Formula	Symmetry	lab value	Theory	Remark	Formation energy [eV per atom]
KAg3ZrSe4	No. 215	-	LDA	-	-0.69
Zr2CO	No. 166	-	LDA	-	-2.05
CdAg	No. 166	CdAg (Pm-3m): formation enthalpy = -10.9 kJ/mol (298 K)	RPA@r2SCAN	-	-0.07
ordered BaGa0.5Al0.5	No. 160	-	HSE06	-	-0.36
TiCuGa2	No. 123	-	r2SCAN	-	-0.40
ZrZnAl2	No. 123	-	MS-PBEl	-	-0.50
Hf2SnVSe8	No. 156	-	LDA	doubtful: it includes the strain energy of another functional's geometry	-0.89
SnHg2ZnTe4	P3m1	-	LDA	-	-0.11